Computed values

According to r2SCAN ΔSCF on r2SCAN+rVV10 geometries, a surface Ni atom (bonded to H and 4 Si, and to Si of the adsorbate; 0.2 Å above the adsorbate-free surface's top heavy atom) beside intact adsorbed SiH3(NiPr2) on bare Pnma-NiSi(010) (shortest cell edge along b) (adsorbate coverage of 0.89 per nm²) (remark: its lab check passed, but had no case like this; the thin slab distorts; the surface is metastable, as it has a lower form) has a Ni 2p3/2 chemical shift referenced to the substrate's own Ni 2p3/2 line of 0.11 eV, an initial-state contribution to the Ni 2p3/2 core-level shift relative to the substrate peak of 0.00 eV and a relaxation contribution to the Ni 2p3/2 chemical shift with respect to the substrate peak of 0.11 eV.